La2MgSnO6 (P21/c) / HSE / ΔH_f -2.89 eV/atom